Computed values

Within HISS, an O-on-N antisite in orthorhombic disilicon dinitride oxide in Cmc2_1, #36 (spin state with total moment 0 μB for defect charge -1 and 1 μB for defect charge -2, metastable form of the defect at charge -1) (remark: one charge is never the lowest (negative U); such values missed their lab check) is found to have an energy released on relaxing charge state -1 from the equilibrium geometry of charge state -2 to its own of 1.99 eV, a mean number of phonons emitted (Huang–Rhys factor) on relaxing in charge state -1 from the charge -2 geometry of 59, an effective mode energy in charge state -1, one-dimensional -1/-2 configuration coordinate of 31 meV, an effective mode energy in charge state -2, one-dimensional -1/-2 configuration coordinate of 33 meV and a photoluminescence linewidth at 0 K for recombination of a valence-band hole with the defect in charge state -2 of 0.55 eV.
the loss of one Br atom from adsorbed HfBr2 to the Hf/N-terminated HfN(100) surface, leaving HfBr* and Br* was studied in rev-vdW-DF2, where its length of the breaking Hf-Br bond in the transition state equals 4.15 Å, its absolute value of the transition-state imaginary frequency, frozen slab equals 26 cm^-1, its net adsorbate charge at the transition state from Bader analysis equals -0.62 e and its zero-point energy contribution to the forward activation barrier equals -0.01 eV.
Within HSE06 on r2SCAN+rVV10 geometries, wurtzite AlN with In on 16.7% of the cation sites and Gd on 16.7% of the cation sites (stress-free, one quasi-random Al32In8Gd8N48 cell, lowest unconstrained path found for polarization reversal in 48 formula units) (remark: 4f levels left out) is found to have a calculated VBM–CBM gap (at the transition state) of 3.19 eV.
the reaction Co(iPr-amd)* → Co(CH3CH(CH3)NC(CH2)NCH(CH3)CH3)* + H* on Co/Si-terminated CoSi2(110) (iPr-amd: N,N'-diisopropylacetamidinate) was studied in r2SCAN+rVV10//rev-vdW-DF2 (remark: the same calculation in rev-vdW-DF2 missed its lab check; a much lower path may exist), where its reaction barrier measured from the adsorbed reactant equals 1.68 eV.
Within r2SCAN+rVV10, a C atom (bonded to O and Co; one of 6 alike) of intact adsorbed dicobalt hexacarbonyl tert-butylacetylene on hydroxylated monoclinic HfO2(-111) surface (2.3 terminal OH/nm², 2.3 bridging OH/nm²) (surface coverage 0.76 nm⁻²) is found to have a bonded C–O distance of 1.14 Å, a bonded C–Co distance of 1.75 Å and a z − z(top heavy atom of the adsorbate-free surface) of 4.0 Å.
Li replacing Ga neighboring H in an interstitial position in β-gallium(III) oxide in C2/m, #12 (charge 0, at a 4-fold site of Ga, C1 symmetry, atom: the defect's H, with 1 O as neighbours) was studied in r²SCAN, where its H···O distance to the nearest acceptor that the O–H bond points toward equals 2.25 Å, its O···O separation in the O–H···O contact with the nearest acceptor that the bond faces equals 3.04 Å and its angle at H between the donor O and the nearest acceptor (O) that the O-H group faces equals 139 °.
the homogeneous gas-phase protolytic reaction between Ta(CH3O)2(OH)3 and H2O producing Ta(CH3O)(OH)4 and CH3OH was studied in transition-state theory with Eckart tunneling on r2SCAN-D4//ωB97X-D3(BJ) (remark: the same calculation in ωB97M-V missed its lab check on rates; overstated, as the saddle lies below the reactants), where its common logarithm of the high-pressure limiting rate coefficient in cm³ molecule⁻¹ s⁻¹ at 100 °C equals -12.5, its common logarithm of the high-pressure limiting rate coefficient in cm³ molecule⁻¹ s⁻¹ at 200 °C equals -12.8, its common logarithm of the high-pressure limiting rate coefficient in cm³ molecule⁻¹ s⁻¹ at 300 °C equals -12.9 and its common logarithm of the high-pressure limiting rate coefficient in cm³ molecule⁻¹ s⁻¹ at 400 °C equals -12.9.
Si-terminated tetragonal WSi2(112) with 4.8 CH3 per nm² preadsorbed plus adsorbed atomic I (cell cross-section 1.24 nm^2) was studied in RPBE//rev-vdW-DF2 (remark: the same calculation in rev-vdW-DF2 missed its lab check on clean surfaces; the surface itself rearranges), where its adsorption energy E_ads (negative = bound) equals -0.80 eV and its change in adsorbate binding energy from the clean surface (positive = weakened, negative = strengthened) equals 1.55 eV.
Within RPBE//r2SCAN+rVV10, the etch reaction NiF2(s) + 2 HI(g) → NiI2(g) + 2 HF(g) of NiF2 (bulk) in P42/mnm (remark: only r2SCAN+rVV10 has a lab check's verdict) is found to have a total reaction energy per atom removed of -0.12 eV.
Within r2SCAN+rVV10, the band of the Hf-N stretch of NH2 bonded to Hf (mixed with the motion of the slab's own bonds; one mode per cell) at the reacting site after the step N-H* + N-Hf(NH2)3* → (N)2Hf(NH2)2* + NH3 (earlier: HfCl4 binds at N-H and loses Cl as HCl, then NH3 replaces the grafted group's Cl with NH2, releasing HCl (three times)) on NH2/NH-terminated β-Si3N4(0001) (6.0 NH2 nm⁻², 6.0 NH nm⁻²) (supercell cross-section 1.5 nm²) (remark: the product may have lower forms) is found to have an avg. bond length (stretching bonds) of 2.069 Å and a Cartesian harmonic force constant k coupling the two atoms along their bond of 15.8 eV/Å².
polar orthorhombic (Pca21) Hf0.5Zr0.5O2 with Y on 12.5% of the cation sites and compensating vacancies on 3.12% of the O sites (lattice-matched to the polar phase's (111) plane under 0% biaxial strain, own minimum-energy orientation, cation disorder from a single Hf14Zr14Y4O62 SQS) was studied in r2SCAN+rVV10, where its effective coordination number of yttrium equals 6.8, its mean bond distance of Y to its bonded neighbours equals 2.288 Å, its effective coordination number of hafnium equals 6.5, its mean bond distance of Hf to its bonded neighbours equals 2.122 Å, its effective coordination number of zirconium equals 6.6 and its mean bond distance of Zr to its bonded neighbours equals 2.144 Å.
The reaction H(g) → H(surface) on clean Ir(111) surface after uptake of 15.7 H atoms/nm² (0.76 nm^2 surface supercell) was studied in r2SCAN+rVV10 (remark: this method missed its lab check), where its integral reaction energy at this coverage, averaged from zero coverage equals -2.90 eV.
Within HSE06 ΔSCF on r2SCAN geometries, an In atom (with a share of the trapped electrons; neighbours O at 2.17, 2.18, 2.18 and 2.33 Å; nearest metal Ga at 2.68 Å; 1.81 Å from the defect) at an O vacancy (charge 0; the missing O was bonded to 1 In, 2 Ga and 1 Zn; nearest metals Ga at 1.8 Å, In at 1.8 Å, Zn at 2.5 Å, Ga at 2.5 Å and Ga at 3.5 Å) in In-Ga-Zn oxide (amorphous, 3:2:1 metal atomic ratio) (remark: not checked against measurements; a learned potential made the glass) is found to have a ΔBE(In 3d) relative to the In mean in the defect-free film of -0.09 eV.
Cl on C's site next to N on C's site in 4H-SiC in P63mc (in its lowest form at each charge) was studied in DD-r2SCAN (remark: not checked against measurements), where its lowest eigenvalue of the elastic dipole tensor in charge state +1, with the Fermi level at the VBM (positive for lattice expansion) equals 6.4 eV, its P_2 (principal elastic dipole components ordered P_1 ≤ P_2 ≤ P_3, positive = expansive), q = +1, E_F = E_VBM equals 14.5 eV and its maximum principal elastic dipole, charge +1, E_F − E_VBM = 0 (positive for expansion) equals 33.7 eV.
hydrogen atom on rhodium (111) at a Me-amd precoverage of 2.5 per nm² (1.57 nm² cell, Me-amd: N,N'-dimethylacetamidinate) was studied in optB88-vdW//rev-vdW-DF2 (remark: the same calculation in rev-vdW-DF2 missed its lab check on clean surfaces), where its formation energy referenced to gas-phase H2 equals -0.44 eV.
splitting of CH3N(CH)CH* into CH3NCH* + CH* on the mixed aluminum/ruthenium-terminated RuAl(110) surface was studied in rev-vdW-DF2, where its length of the breaking N-C bond in the transition state equals 1.95 Å, its absolute value of the transition-state imaginary frequency, frozen slab equals 367 cm^-1, its net adsorbate charge at the transition state from Bader analysis equals -0.94 e and its zero-point energy contribution to the forward activation barrier equals -0.10 eV.
Within r2SCAN+rVV10, polar orthorhombic (Pca21) ZrO2 with Sr on 3.12% of the cation sites and Ta on 6.25% of the cation sites (stress-free, one quasi-random Zr29Ta2SrO64 cell, lowest unconstrained path found for polarization reversal in 32 formula units) is found to have an average volume per cation in the transition-state structure of 34.17 Å³ and a calculated VBM–CBM gap (at the transition state) of 4.35 eV.
A Ge atom (bonded to 3 O at 1.78 to 1.83 Å and 1 Ge at 2.77 Å; 1.4 Å from the defect's centre; 3.8 Å into the amorphous GeO2 from the interface) at an O vacancy (charge 0; 3.5 Å into the amorphous GeO2 from the interface) in a stack of Ge(001)–GeO2 interface was studied in HSE06 (remark: one small model of the interface), where its Ge IAO charge (ground state) equals 1.27 e.
the gas-phase dissociative ionization e⁻ + Te(NH2)(NEt2) → Te(NH2)⁺ + NEt2 + 2 e⁻ was studied in CCSD(T)//ωB97X-D3(BJ) (remark: not checked against measurements; a ground state's spin is unsure), where its thermochemical threshold E_th(0 K) equals 10.04 eV.
interstitial H in amorphous In-Mg-Zn-O with an In:Mg:Zn atomic ratio of 3:1:2 (avg. over sites) was studied in HSE06 (relaxed in HSE06) (remark: a learned potential made the glass; not checked against measurements; the RPA puts such levels lower in energy), where its charge transition level ε(+1/-1) below the CBM with the -1 state restricted to the hydride equals -0.98 eV.
An ordered monolayer of the amine C4H11N (R-NH2 → RNH2*, R = butyl) on bare rutile TiO2(110) (2.61 molecules per nm², 1 per cell) was studied in r2SCAN+rVV10 on rev-vdW-DF2 geometries (remark: not checked against measurements; sensitive to the slab's thickness), where its reaction energy per molecule relative to the uncoated surface and gas-phase molecules (negative = favorable) equals -1.79 eV.
the post-reaction complex of the ligand exchange NiCl2 + AlH(CH3)2 → NiHCl + Al(CH3)2Cl in the gas phase (triplet spin state) was studied in PBE0-D3(BJ)//ωB97X-D3(BJ) (remark: not checked against measurements), where its enthalpy relative to the separated reactants at 298 K equals -176.8 kJ/mol.
an N vacancy near the interface of Al2O3 on Al0.25Ga0.75N(0001) (1.5 Å into the Al0.25Ga0.75N from interface 1, the Ga face, (0001), of Al0.25Ga0.75N against Al2O3, at a site bonded to 1 Al + 3 Ga) was studied in HISS (remark: one site in one model; the defect moves or rebonds away from this site; a lower state of another sort isn't counted; not converged with the cell's size; the same calculation in HSE06 missed its lab check), where its spacing of the (q/q−1) and (q+1/q) charge transition levels, U_eff = ε(q/q−1) − ε(q+1/q), at q = +2 equals -0.07 eV.
An O atom (of a hydroxyl; neighbours Zn at 2.02 Å (which has 4 O), Zn at 2.11 Å (5 O), Ga at 2.23 Å (4 O); H at 0.967 Å; 0.97 Å from the defect) at interstitial H (charge -1; as a hydroxyl; nearest metals Ga at 2.5 Å, Zn at 2.5 Å, Zn at 2.5 Å, Ga at 3.0 Å and Ga at 3.0 Å) in amorphous Ga-Zn oxide (Ga:Zn = 2:1) was studied in r²SCAN (remark: such values missed their lab check; a learned potential made the glass; metals trap two of the electrons; includes a lasting rearrangement of the glass), where its ¹⁷O NMR quadrupolar coupling parameter C_Q equals -6.98 MHz and its EFG tensor asymmetry equals 0.57.
Within a mean-field microkinetic model on rev-vdW-DF2 (worse than guessing on published processes), thermal ALD of TiAl on Al-terminated γ-TiAl(110) from Ti(N(CH3)2)2Cl2, then Al(CH3)3 (doses: 10 Pa for 2 s then 100 Pa for 10 s, with 5 s purges) (remark: this model missed its lab check; growth from the precursor alone may be false; the model has no sink for the precursor's carbon, so any that stays limits growth; saturation is unsure, as dense layers rebuild the surface; no growth of TiAl, with solid TiC favoured; that may be false, as this functional puts deposition too far uphill; not yet steady) is found to have a net per-cycle Al growth at 200 °C of 0.020 atoms/nm² and a net per-cycle Ti growth at 200 °C of 0.051 atoms/nm².
Within RPBE on r2SCAN geometries, the O recoil in silica (α-quartz structure, PKA coordinated by 2 Si, 180-atom supercell, T = 0 K, recoil directed toward a bonded neighbor ~3° off that bond axis, 3° from the direction to a bonded atom and 71° from the c axis, impact parameter 0.1 Å to the Si atom 1.6 Å ahead, single trajectory at a PKA energy of 51.4 eV) (remark: not checked against measurements) is found to have a stored energy of the relaxed damage of 18.74 eV.
Within DD-PBE0 on HSE06 geometries, Au replacing Sn in rutile tin dioxide in P4_2/mnm, #136 (charge -1, spin 1, about D2h symmetry, nucleus: Sn with 6 O at 2.02 to 2.07 Å, 3.72 Å from the atom with the most spin, mean of 4 alike) (remark: the ground state is unsure; the isotropic part lacks core polarization) is found to have an isotropic component of the tin-119 hyperfine tensor of -17.1 MHz and an A_dip(¹¹⁹Sn) (A∥ = A_iso + 2A_dip) of -2.76 MHz.
An ordered monolayer of the phosphonic acid C4H11O3P (R-PO(OH)2 → RPO3H* + ½ H2, R = butyl) on bare ZrN(100) (3.18 molecules per nm², 1 per cell) was studied in r2SCAN+rVV10 on rev-vdW-DF2 geometries (remark: this kind of calculation missed its lab check; such changes were mostly too negative), where its work function shift ΔΦ on coating equals 0.34 eV.
Within r2SCAN+rVV10, the etch step (*Si)2(*SiH)SiI + HI(g) → (*Si)(*SiH)SiI2 + *SiH (HI breaking the Si-Si back bond) on H/Si(100)-(2×1) with H-Si-Si-H dimers (supercell cross-section 1.18 nm²) (remark: not checked against measurements) is found to have a ΔE_ads prior to reaction (< 0 when bound) of -0.19 eV, a ΔE (separated reactants → product) of 1.00 eV and a reaction energy ΔE at the best site identified (product minus isolated reactants) of 0.12 eV.
single CO on free-standing 1L h-BN (one molecule) with a 13-atom vacancy of the three hexagons about one B, each of the 9 rim atoms bonded to one H (physisorbed) was studied in r2SCAN+rVV10, where its r(O-C) of the molecule equals 1.135 Å, its max. atomic displacement (sheet) equals 0.36 Å and its net spin magnetic moment μ_s equals 0.00 Bohr magnetons.
Within HSE06, As replacing N neighboring Fe replacing Ga in wurtzite gallium nitride in P6_3mc, #186 (q = 0, S = 5/2, approximately C_3v symmetry) is found to have a combined contribution of all arsenic atoms to the net spin magnetisation of 0.18 electrons, a combined contribution of all iron atoms to the net spin magnetisation of 4.00 electrons, a combined contribution of all gallium atoms to the net spin magnetisation of 0.16 electrons and a combined contribution of all nitrogen atoms to the net spin magnetisation of 0.66 electrons.
The Al recoil in hexagonal aluminum nitride in P6_3mc, #186 (one trajectory in a 192-atom wurtzite supercell at 0 K, primary knock-on atom bound to 4 N and given 106 eV of kinetic energy, impulse approx. 3° from [0001] and 3° from aiming at a bonded neighbour, launch line offset 0.1 Å from the N atom 1.9 Å ahead) was studied in HSE06 on r2SCAN geometries (remark: not checked against measurements), where its stored energy of the relaxed damage equals 18.31 eV.